First-principles data

When the (100) surface of YbCeSe3 (Cmcm) (8.0 Å film) is calculated with BEEF-vdW (remark: doubtful: it includes the strain energy of another functional's geometry), the surface energy σ is 0.70 J/m².

We ran r2SCAN meta-GGA on the (100) facet of RuIn3 (#62) (3.6 Å thick layer) and found that its surface energy σ is 0.83 J/m².

When the (001) facet of ordered Cd0.8Hg0.2O (#87) (9.4 Å thick layer) is calculated with r2SCAN meta-GGA, the surface energy σ is 0.72 J/m².

When the (001) facet of ordered Mg0.5Hg0.5O (#15) (5.3 Å thick layer) is calculated with MACE-MPA-0 (machine-learned potential), the surface energy σ is 0.27 J/m².

When the (110) surface of TaIrSi (Pnma) (6.5 Å film) is calculated with DFT (PBEsol), the surface energy σ is 2.99 J/m².

When the (100) facet of LaSnSe (#129) (4.2 Å thick layer) is calculated with r2SCAN+SOC, the surface energy σ is 0.57 J/m².

We ran TM on the (010) surface of SrMg5In2 (Immm) (8.7 Å film) (remark: doubtful: it includes the strain energy of another functional's geometry) and found that its surface energy σ is 0.74 J/m².

When the (0001) facet of SnNi2Se3 (#164) (10.1 Å thick layer) is calculated with r2SCAN-L (remark: doubtful: it includes the strain energy of another functional's geometry), the surface energy σ is 0.22 J/m².

When the (100) surface of Ni4Au2Sn7 (C2/m) (6.6 Å film) is calculated with r2SCAN meta-GGA, the surface energy σ is 0.94 J/m².

When the (001) surface of Ta5Sb4 (I4/m) (3.5 Å film) is calculated with r2SCAN meta-GGA, the surface energy σ is 1.56 J/m².

We ran HSEsol on the (100) facet of BaNi2Ga2 (#139) (8.3 Å thick layer) (remark: doubtful: it includes the strain energy of another functional's geometry) and found that its surface energy σ is 0.98 J/m².

We ran HSE06 hybrid DFT on the (100) facet of RhNi4 (#87) (8.4 Å thick layer) (remark: doubtful: it includes the strain energy of another functional's geometry) and found that its surface energy σ is 1.79 J/m².

We ran PET-MAD-S 1.6 (machine-learned potential) on the (100) facet of Hf2MoZn2 (#65) (7.3 Å thick layer) and found that its surface energy σ is 2.11 J/m².

When the (110) facet of K2PuCl6 (#12) (5.9 Å thick layer) is calculated with MACE-MPA-0 (machine-learned potential), the surface energy σ is 0.00 J/m².

We ran HSE06 hybrid DFT on the (100) facet of BaPd5Ga2 (#71) (9.9 Å thick layer) (remark: doubtful: it includes the strain energy of another functional's geometry) and found that its surface energy σ is 0.96 J/m².

We ran PET-OMAD-S+D3(BJ) (machine-learned potential) on the (010) facet of Cu2CdGeS3Te (#8) (11.9 Å thick layer) and found that its surface energy σ is 0.85 J/m².